First-principles data

Formula, Symmetry, System, Theory, Result
Ti5Nb, Pmm2, -3% biaxial strain in the (001) plane, GGA-PBEsol, cell length a 2.693 Å; unit-cell parameter b 4.423 Å; length of lattice vector c 8.108 Å; crystal density 5.712 g/cm^3; mean nearest-neighbor separation 2.621 Å; shortest bond length from Ti to its first coordination sphere 2.568 Å
GeWO5, I4mm, -, GGA-PBEsol, crystal density 4.934 g/cm^3; mean nearest-neighbor separation 1.808 Å; cell length a 5.065 Å; length of lattice vector c 8.830 Å; average distance from the Ge site to its 5 nearest neighbors 1.813 Å
Ni6PSn2, P-62m, -, GGA-PBE, enthalpy of formation -0.28 eV per atom
K2Au3, Immm, -, DFT-LDA, density of states N(E) averaged over approximately E_F ± 0.2 eV 0.203 states/eV per atom
CdHg2, P6/mmm, -, rVV10, average volume per atom 25.8 Å³/atom
Mn2FeCo3Ni6, Pmm2, -, r²SCAN, magnetic moment 1.64 μB per atom
NaMg2Ta3O10, P4/mmm, -, SevenNet-l3i5+D3(BJ) (machine-learned potential), average volume per atom 14.0 Å³/atom
AgBi2, I4/mmm, -, revPBE, density of states N(E) averaged over approximately E_F ± 0.2 eV 0.523 states/eV per atom; mean Fermi speed 9.260 10⁵ m/s
Si, Pm-3m, -, DFT-LDA, density of states N(E) averaged over approximately E_F ± 0.2 eV 0.433 states/eV per atom
Mn2CoNi, P4/mmm, +1.2% shear strain between [100] and [001], MACE-MPA-0 (machine-learned potential), elastic strain energy 0.704 meV atom⁻¹; shearing stress 1.529 GPa
Cr2CoP3, Pm, -, GGA-PBE, magnetic moment 0.08 μB per atom
cubic CsSnI3, Pm-3m, -, PBEsol0, theoretical direct band gap 1.322 eV